formula & symmetry & case & functional & remark & result \\
\hline
anti-Ruddlesden-Popper Sr4Sb2O & I4/mmm & Bi substituting for Sr (14-fold site), 12.5% Bi & DFT (PBEsol) & - & lattice constant a 4.910 Å; lattice constant c 17.12 Å; mean distance from the doped site to its 2 nearest neighbours 2.445 Å; change in volume per atom -1.073 % \\
GaAlO$_{3}$ & R3m, #160 & atomically thin sheet, 2 layers & MS2 & doubtful & work function 8.5 eV \\
BN & - & sheet & DFT (PBEsol) & - & mean in-plane Young's modulus of the sheet 277.0 N/m \\
CoPtSi2 & - & (010) film, about 12 Å thick (on the ordered crystal's own axes) & r2SCAN meta-GGA & - & calculated band gap 0.0 eV \\
NbWO$_{4}$ & Cmmm, #65 & (010) face, 3.5 Å film & DFT (PBEsol) & - & mean distance to the nearest neighbour 1.960 Å; distance between the film's outermost nuclei 2.652 Å; shortest distance between two atoms 1.915 Å \\
Ti$_{2}$Pt$_{2}$GeSi & R3m, #160 & (11$\bar{2}$0) face, 6.2 Å film & AM05 & doubtful: it includes the strain energy of another functional's geometry & surface energy 2.3 J/m² \\
Ta$_{2}$O$_{5}$ & Cmmm, #65 & (010) face, 13.0 Å film & r2SCAN meta-GGA & - & mean distance to the nearest neighbour 1.931 Å; distance between the film's outermost nuclei 11.03 Å; shortest distance between two atoms 1.882 Å \\
Au$_{6}$Cu & R$\bar{3}$m, #166 & - & PET-MAD-S 1.6 (machine-learned potential) & without LO-TO splitting & top optical phonon 203 cm⁻¹ \\